Computed values

Within SevenNet-0 (machine-learned potential), TaNb2Si2C5 (P3m1) is found to have a lowest zone-center optical phonon frequency (negative if imaginary) of 49.12 cm-1.

Within MACE-MPA-0 (machine-learned potential), YWO4 (Cmmm) is found to have a lowest zone-center optical phonon frequency (negative if imaginary) of 91.15 cm-1.

In2AlGaAs2Sb2 (Pm) (under biaxial strain of +3% in the (001) plane, other dimensions fixed) was studied in PET-OMAD-S (machine-learned potential), where its lowest zone-center optical phonon frequency (negative if imaginary) equals 45.40 cm-1.

Mg3Al (Fm-3m) was studied in DFT-HSE06, where its lowest zone-center optical phonon frequency (negative if imaginary) equals 163.1 cm-1.